Calculated properties

amorphous InGaZnO4 with 6.9 OH per nm², Cl atom (bonded to Si; accepting 2 H bonds from O; one of 2 alike) of intact adsorbed Si2Cl6, coverage 0.86 per nm²
functional: HSE06 ΔSCF on r2SCAN+rVV10 geometries
remark: not checked against measurements; one small patch, and a learned potential made the glass; the surface is metastable, as it has a lower form; at best metastable, as a reacted form is lower; a bond of the surface opens
Cl 2p3/2 XPS chemical shift referenced to the Cl atom bonded to Si in the free Si2Cl6 molecule: -3.05 eV

amorphous mixed oxide of indium, gallium and zinc in the atomic proportions 1:4:1, O atom (bonded to 2 Ga and 2 Zn; 2.60 Å from the defect) at an O vacancy (charge 0; the missing O was bonded to 3 Ga; nearest metals Ga at 1.5 Å, Ga at 1.7 Å, Ga at 2.3 Å, Ga at 3.1 Å and Zn at 3.1 Å)
functional: HSE06 on r2SCAN geometries
remark: such values missed their lab check; a learned potential made the glass
¹⁷O quadrupole coupling C_Q (eQV_zz/h): 3.22 MHz